We ran r²SCAN on the (100) surface of β-ZnP2 (P21/c) and found that its surface energy is 0.60 J/m2. We ran r²SCAN on a (012)-oriented GaPSe2S2 surface (P222) and found that its surface energy is 0.21 J/m2.